| Formula | Space group | Case | Functional | Remark | Result |
|---|---|---|---|---|---|
| SiC | R-3m | +1.6% uniaxial strain along [11-20], other dimensions held | MEAM (force field) | - | elastic strain energy 2.981 meV per atom; uniaxial stress (+ tensile, − compressive) 6.015 GPa |
| L12 Pt3Ni | - | +1% (001) biaxial strain, out-of-plane dimension fixed | MEAM (force field) | - | elastic strain energy 4.812 meV per atom; mean biaxial stress (tension positive) 5.308 GPa |
| intermetallic Lu2ScIn9 | P-3m1, no. 164 | -1.6% (11-20) biaxial strain | DFT (PBE) | doubtful | elastic strain energy 4.132 meV per atom |
| niobium tungsten sulfide NbW3S8 | P-6m2, no. 187 | +2.4% (0001) biaxial strain | GFN1-xTB (tight binding) | - | elastic strain energy 12.71 meV per atom; mean biaxial stress (tension positive) 4.726 GPa |
| willemite-II Si3N4 | I-43d | -2% biaxial strain in the (001) plane | PET-OMAD-S (machine-learned potential) | - | elastic strain energy 8.110 meV per atom; mean biaxial stress (tension positive) -6.777 GPa |
| Sn2GeSeTe2 | P-3m1 | -1.6% biaxial strain in the (0001) plane | DFT (PBEsol) | doubtful | elastic strain energy 3.326 meV per atom |
| KLaC2O6 | Cm, no. 8 | -1.5% (001) biaxial strain | DFT (PBEsol) | - | elastic strain energy 1.970 meV per atom; mean biaxial stress (tension positive) -1.360 GPa |
| Sc4COCl4 | - | atomically thin sheet, +1.5% in-plane biaxial strain | PET-MAD-S 1.6 (machine-learned potential) | - | elastic strain energy 4.309 meV per atom; mean in-plane 2D stress (positive = tensile) 2.274 N/m |
| tungsten molybdenum nitride WMo3N4 | P-3m1, no. 164 | +2% (0001) biaxial strain, out-of-plane dimension fixed | PET-OMAD-S (machine-learned potential) | - | elastic strain energy 17.99 meV per atom; mean biaxial stress (tension positive) 14.01 GPa |
| Sb2MnFeO6 | R3, no. 146 | +2% uniaxial deformation along [0001] | SevenNet-l3i5 (machine-learned potential) | - | elastic strain energy 1.233 meV per atom; uniaxial stress (+ tensile, − compressive) 1.475 GPa |
| ZrO2 | P42/nmc | -2.4% uniaxial strain along [001] | RPBE | - | elastic strain energy 4.867 meV per atom; uniaxial stress (+ tensile, − compressive) -5.962 GPa |
| CdZn5SeTe5 | P3m1, no. 156 | +2.4% (11-20) biaxial strain | DFT (PBEsol) | - | elastic strain energy 9.016 meV per atom; mean biaxial stress (tension positive) 2.131 GPa |
| Ti3MoCN | Imm2, no. 44 | +3% uniaxial deformation along [010] | CHGNet 0.3.0 (machine-learned potential) | - | elastic strain energy 7.757 meV per atom; uniaxial stress (+ tensile, − compressive) 6.508 GPa |
| SnSiO4 | I-4, no. 82 | +0.5% (110) biaxial strain | DFT (PBEsol) | - | elastic strain energy -0.010 meV per atom; mean biaxial stress (tension positive) 0.192 GPa |
| Au4InBi | R3 | -3% biaxial strain in the (0001) plane | DFT (PBEsol) | doubtful | elastic strain energy 17.63 meV per atom |
| tantalum tungsten nitride TaW2N3 | R32, no. 155 | +1% (0001) biaxial strain | MACE-MPA-0 (machine-learned potential) | - | elastic strain energy 5.232 meV per atom; mean biaxial stress (tension positive) 7.880 GPa |
| Zn2SeTe | P3m1, no. 156 | -0.5% (11-20) biaxial strain | DFT (PBEsol) | - | elastic strain energy 0.553 meV per atom; mean biaxial stress (tension positive) -0.522 GPa |
| sodium niobium nitride NaNbN2 | R-3m, no. 166 | +2% uniaxial deformation along [1-100] | optB88-vdW | - | elastic strain energy 5.393 meV per atom; uniaxial stress (+ tensile, − compressive) 7.091 GPa |
| lithium zinc oxide Li6ZnO4 | P42/nmc, no. 137 | +0.5% (001) biaxial strain | PET-OMAD-S (machine-learned potential) | - | elastic strain energy 0.278 meV per atom; mean biaxial stress (tension positive) 1.002 GPa |
| SnSiS2Se2 | - | sheet, +2.4% biaxial strain in its plane | PET-OMat-S+D3(BJ) (machine-learned potential) | - | elastic strain energy 12.59 meV per atom; mean in-plane 2D stress (positive = tensile) 2.156 N/m |
| C15 TaV2 | Fd-3m, no. 227 | -4.5% (001) biaxial strain | SevenNet-0 (machine-learned potential) | - | elastic strain energy 44.54 meV per atom; mean biaxial stress (tension positive) -10.65 GPa |
| tungsten molybdenum sulfide W2MoS6 | - | atomically thin sheet, uniaxially strained in-plane by +2.4%, normal to a shortest lattice vector | PET-MAD-S 1.6 (machine-learned potential) | - | elastic strain energy 6.851 meV per atom; σ2D (uniaxial, tensile positive) 3.056 N/m |
| intermetallic InGa2Bi3 | I-4m2, no. 119 | +3% (001) biaxial strain, out-of-plane dimension fixed | DFT (PBE) | doubtful | elastic strain energy 13.58 meV per atom |
| Ni3Pb2S2 | R-3m | +1% biaxial strain in the (0001) plane | vdW-DF2 | - | elastic strain energy 0.676 meV per atom; mean biaxial stress (tension positive) 0.581 GPa |
| TiCo | Pm-3m | +0.75% biaxial strain in the (001) plane | PET-OMat-S (machine-learned potential) | - | elastic strain energy 1.175 meV per atom; mean biaxial stress (tension positive) 1.852 GPa |
| CsRbClI | P4mm, no. 99 | -1.2% (001) biaxial strain | optB88-vdW | - | elastic strain energy 1.607 meV per atom; mean biaxial stress (tension positive) -0.465 GPa |
| gallium aluminum nitride GaAl2N3 | P3m1, no. 156 | +3% (0001) biaxial strain, out-of-plane dimension fixed | PBE+D3(BJ) | - | elastic strain energy 28.00 meV per atom; mean biaxial stress (tension positive) 13.30 GPa |
| zirconium niobium oxide ZrNbO4 | P4/mmm, no. 123 | +1.12% shear deformation between [110] and [001] | MACE-MPA-0 (machine-learned potential) | - | elastic strain energy 0.169 meV per atom; σ_shear 0.440 GPa |
| Zr2Ti2CN3 | R-3m, no. 166 | +1.5% (0001) biaxial strain | MACE-MPA-0 (machine-learned potential) | - | elastic strain energy 6.900 meV per atom; mean biaxial stress (tension positive) 6.556 GPa |
| hafnium aluminum carbide Hf3Al3C5 | P63/mmc, no. 194 | +2% (0001) biaxial strain, out-of-plane dimension fixed | CHGNet 0.3.0 (machine-learned potential) | - | elastic strain energy 13.63 meV per atom; mean biaxial stress (tension positive) 8.860 GPa |
| indium gallium nitride In2Ga5N7 | I-4m2, no. 119 | +0.8% (001) biaxial strain | DFT (PBEsol) | - | elastic strain energy 0.996 meV per atom; mean biaxial stress (tension positive) 1.674 GPa |
| Mg3ZnO4 | R-3m | -2.25% biaxial strain in the (10-10) plane | DFT (PBEsol) | - | elastic strain energy 11.81 meV per atom |